MnIr<sub>4</sub> (I4/m) was studied in DFT (PBEsol), where its density equals 20.17 g/cm³, its energy above competing phases equals 8 meV/atom and its states at Fermi level equals 0.84 per eV per atom. Within DFT-LDA, LaNiSb (P6<sub>3</sub>/mmc) is found to have a density of 7.91 g/cm³, an energy above competing phases of -29 meV/atom and a states at Fermi level of 0.36 per eV per atom. NaLiZnTe<sub>2</sub> (I-4m2) was studied in r2SCAN+rVV10, where its density equals 4.45 g/cm³, its energy above competing phases equals 72 meV/atom and its cohesive energy equals 2.73 eV/atom. Within r2SCAN+rVV10, Ga<sub>2</sub>VSe<sub>4</sub> (P-3m1) is found to have a density of 5.14 g/cm³, an energy above competing phases of -1 meV/atom and a cohesive energy of 3.93 eV/atom. Ba<sub>2</sub>NbO<sub>3</sub>N (Cmcm) was studied in r2SCAN meta-GGA, where its density equals 6.23 g/cm³, its energy above competing phases equals -41 meV/atom and its cohesive energy equals 6.06 eV/atom. Within r2SCAN meta-GGA, ordered Ba<sub>0.5</sub>Ca<sub>0.5</sub>ZnGe (P-3m1) (spin-paired calculation) is found to have a density of 5.15 g/cm³, a cohesive energy of 3.08 eV/atom and a states at Fermi level of 0.153 per eV per atom. Measurements on Th2SbN2 (I4/mmm) find a density of 9.17 g/cm³ (U2N2Sb type, X-ray density). Th<sub>2</sub>SbN<sub>2</sub> (I4/mmm) was studied in r2SCAN meta-GGA, where its density equals 8.94 g/cm³, its energy above competing phases equals -28 meV/atom, its cohesive energy equals 6.55 eV/atom and its states at Fermi level equals 0.18 per eV per atom. Within r2SCAN meta-GGA, Cu<sub>2</sub>AlBO<sub>4</sub> (I-4) is found to have a density of 5.05 g/cm³, an energy above competing phases of 197 meV/atom and a cohesive energy of 5.48 eV/atom. Hf3C2O (C2/m) was studied in r2SCAN meta-GGA, where its density equals 12.94 g/cm³, its energy above competing phases equals 46 meV/atom, its cohesive energy equals 7.86 eV/atom and its states at Fermi level equals 0.24 per eV per atom. Within r2SCAN meta-GGA, MgAl<sub>2</sub> (I4<sub>1</sub>/amd) is found to have a density of 2.44 g/cm³, an energy above competing phases of 34 meV/atom, a cohesive energy of 2.95 eV/atom and a states at Fermi level of 0.39 per eV per atom. Within r2SCAN meta-GGA, Mn<sub>2</sub>Pd<sub>9</sub>Bi (P4/mmm) is found to have a density of 11.30 g/cm³, an energy above competing phases of 6 meV/atom, a cohesive energy of 4.12 eV/atom and a states at Fermi level of 0.63 per eV per atom. Within r2SCAN meta-GGA, Y6SbP4 (Cmcm) is found to have a density of 4.72 g/cm³, an energy above competing phases of -3 meV/atom, a cohesive energy of 5.37 eV/atom and a states at Fermi level of 0.38 per eV per atom. Sb2AsSe2 (C2/m) was studied in r2SCAN meta-GGA, where its density equals 5.71 g/cm³, its energy above competing phases equals 0 meV/atom and its cohesive energy equals 2.79 eV/atom. Measurements on Bi2Sn3Se6 (cubic, Fm-3m) find a density of 6.5578 g/cm³ (calculated from X-ray cell). Within optB86b-vdW, Bi<sub>2</sub>Sn<sub>3</sub>Se<sub>6</sub> (Cmcm) is found to have a density of 6.65 g/cm³ and an energy above competing phases of 19 meV/atom. Experiment gives TiO (Fm-3m) a density of 4.88 g/cm³ (cubic NaCl type) and a cohesive energy of 6.4335 eV per atom (cubic, 0 K). Within r2SCAN meta-GGA, TiO (titanium monoxide) (Fm-3m) is found to have a density of 5.36 g/cm³, a cohesive energy of 6.27 eV/atom and a states at Fermi level of 0.533 per eV per atom. Within r2SCAN meta-GGA, Er<sub>2</sub>Tc<sub>3</sub>Os (P6<sub>3</sub>/mmc) is found to have a density of 12.75 g/cm³, an energy above competing phases of -27 meV/atom and a states at Fermi level of 1.02 per eV per atom. In2Ru2O7 (Fd-3m) was studied in r2SCAN meta-GGA, where its density equals 7.25 g/cm³, its energy above competing phases equals 49 meV/atom and its cohesive energy equals 4.83 eV/atom. Within r2SCAN+rVV10, CaInI<sub>3</sub> (Cmcm) is found to have a density of 4.57 g/cm³, an energy above competing phases of 14 meV/atom and a cohesive energy of 3.13 eV/atom. When Au (Fm-3m) is measured, the density is 19.32 g/cm³ (ccp, 293 K). Within revTPSS, fcc gold is found to have a density of 19.26 g/cm³ and a states at Fermi level of 0.28 per eV per atom. ordered MgSiSb<sub>0.5</sub>P<sub>1.5</sub> (C2) was studied in r2SCAN meta-GGA, where its density equals 2.90 g/cm³, its energy above competing phases equals 66 meV/atom and its cohesive energy equals 3.57 eV/atom. Within r2SCAN meta-GGA, Nb<sub>3</sub>SeS<sub>3</sub> (P6<sub>3</sub>/m) is found to have a density of 5.24 g/cm³, an energy above competing phases of 38 meV/atom, a cohesive energy of 5.58 eV/atom and a states at Fermi level of 0.44 per eV per atom. In experiments on Ti2O3 (R-3c), the density is 4.486 g/cm³ (298 K). Th2S3-type titanium(III) oxide was studied in r2SCAN+U, where its density equals 5.17 g/cm³ and its energy above competing phases equals 63 meV/atom. Within r2SCAN meta-GGA, BaCeAu4Ge4 (P4/mmm) is found to have a density of 10.37 g/cm³, an energy above competing phases of 17 meV/atom, a cohesive energy of 4.07 eV/atom and a states at Fermi level of 0.34 per eV per atom. Within r2SCAN+rVV10, InSiAs (Imm2) is found to have a density of 4.80 g/cm³, an energy above competing phases of 93 meV/atom and a cohesive energy of 3.66 eV/atom. Th<sub>3</sub>Pd<sub>2</sub>Ge<sub>4</sub> (C2/m) was studied in r2SCAN meta-GGA, where its density equals 10.06 g/cm³, its energy above competing phases equals -26 meV/atom, its cohesive energy equals 5.53 eV/atom and its states at Fermi level equals 0.38 per eV per atom. Measurements on MgGeN2 (Pna21) find a density of 4.41 g/cm³ (X-ray density, X-ray powder diffraction). Within r2SCAN meta-GGA, MgGeN<sub>2</sub> (magnesium germanium nitride) (I-42d) is found to have a density of 4.43 g/cm³, an energy above competing phases of 27 meV/atom and a cohesive energy of 4.50 eV/atom. CsCaPO<sub>4</sub> (cesium calcium phosphate) (P2<sub>1</sub>/m) was studied in r2SCAN meta-GGA, where its density equals 3.70 g/cm³, its energy above competing phases equals -4 meV/atom and its cohesive energy equals 5.35 eV/atom. Sr<sub>2</sub>BiOsO<sub>6</sub> (C2/m) was studied in r2SCAN meta-GGA, where its density equals 7.70 g/cm³, its energy above competing phases equals 29 meV/atom and its cohesive energy equals 5.14 eV/atom. Gd<sub>2</sub>O<sub>2</sub>Te (gadolinium oxytelluride) (I4/mmm) was studied in r2SCAN meta-GGA, where its density equals 7.95 g/cm³, its energy above competing phases equals -146 meV/atom and its cohesive energy equals 6.39 eV/atom. Within r2SCAN meta-GGA, LaNiO<sub>2</sub>(O<sub>2</sub>) (P-1) is found to have a density of 5.66 g/cm³, an energy above competing phases of 185 meV/atom and a cohesive energy of 5.22 eV/atom. NaB<sub>3</sub>H<sub>8</sub> (sodium octahydrotriborate) (Pmn2<sub>1</sub>) was studied in r2SCAN+rVV10, where its density equals 1.10 g/cm³, its energy above competing phases equals 56 meV/atom and its cohesive energy equals 3.44 eV/atom. Within r2SCAN meta-GGA, TiSe (titanium monoselenide) (P-6m2) is found to have a density of 6.16 g/cm³, an energy above competing phases of -21 meV/atom, a cohesive energy of 4.89 eV/atom and a states at Fermi level of 0.17 per eV per atom.